Q: What does ωB97M-V//r²SCAN+rVV10 give for the reaction Cl* + Hf(NEtMe)4 → NEtMe* + HfCl(NEtMe)3 (Hf(NEtMe)4 = tetrakis(ethylmethylamido)hafnium) on α-cristobalite SiO2(101) with 4.9 Cl per nm² (1.63 nm² cell) (remark: not checked against measurements)?
A: The overall energy change of reaction from isolated reactants to isolated products is -1.10 eV and the ΔEr for non-interacting reactants going to non-interacting products, with the surface annealed is -1.21 eV.

Task: estimate the rev-vdW-DF2//r²SCAN+rVV10 result for the reaction O-H* + GaCl3 → O-GaCl2* + HCl on amorphous HfO2 surface bearing 6.7 OH groups per nm² (1.19 nm² cell) (remark: not checked against measurements; one patch of a glass that a learned potential made).
Answer: overall energy change of reaction from isolated reactants to isolated products -0.62 eV

Task: estimate the r²SCAN+rVV10 result for the reaction SiMe2(nOct)(NMe2) → C12H28NSi* + H* (by C-H scission, on the surface's metal atoms; SiMe2(nOct)(NMe2) = (dimethylamino)dimethyl(octyl)silane) on bare TiN(100) (1.78 nm² cell) (remark: not checked against measurements).
Answer: reaction energy to the adsorbed products, relative to the separated reactants -1.18 eV

Task: estimate the optB88-vdW//r²SCAN+rVV10 result for the reaction Mo(CO)6 → Mo(CO)5* + CO on NH2- and H-passivated Si(100)-(2×1) with one of each on every dimer and the NH2 groups lined up on a single side of the row (1.18 nm² cell) (remark: not checked against measurements).
Answer: reaction energy to the adsorbed products, relative to the separated reactants -0.01 eV, overall energy change of reaction from isolated reactants to isolated products 0.17 eV and energy required to desorb the gaseous product 0.19 eV

Task: estimate the r²SCAN+rVV10 result for the reaction O-H* + MoO2Cl2 → O-MoO2Cl* + HCl at a full inhibitor layer of pyridine (bound by pyridine → C5H4N* + H*; 2.0 per nm²), less one molecule per cell, on a-MoO3 surface (4.1 OH nm⁻²) representing the native oxide of molybdenum (1.46 nm² cell) (remark: not checked against measurements; one patch of a glass that a learned potential made).
Answer: overall energy change of reaction from isolated reactants to isolated products -0.61 eV

Q: What does rev-vdW-DF2//r²SCAN+rVV10 give for the reaction Ru(acac)2(CO)2 → Ru(acac)2(CO)* + CO (Ru(acac)2(CO)2 = bis(acetylacetonato)dicarbonylruthenium) on amorphous Si3N4 with surface densities of 4.3 NH2 and 4.3 NH per nm² (2.33 nm² cell) (remark: not checked against measurements; its edge-sharing tetrahedra may be unusually reactive; one patch of a glass that a learned potential made; the slab has a lower form)?
A: The reaction energy to the adsorbed products, relative to the separated reactants is 0.01 eV, the overall energy change of reaction from isolated reactants to isolated products is 0.23 eV and the energy required to desorb the gaseous product is 0.22 eV.

Task: estimate the RPBE//r²SCAN+rVV10 result for the reaction MoCl5 → MoCl4* + Cl* on W(110), with half a layer of O in threefold hollows (2×1) (1.13 nm² cell) (remark: not checked against measurements).
Answer: reaction energy to the adsorbed products, relative to the separated reactants -1.21 eV

Q: What does rev-vdW-DF2//r²SCAN+rVV10 give for the reaction [C4H9S]* + MoO2Cl2 → Cl* + [C4H9S]MoO2Cl at a full inhibitor layer of butanethiol (bound by BuSH → C4H9S* + ½ H2; 5.6 per nm²) on bare Cu(110) (1.08 nm² cell) (remark: not checked against measurements)?
A: The reaction energy to the adsorbed products, relative to the separated reactants is -0.22 eV and the overall energy change of reaction from isolated reactants to isolated products is 0.68 eV.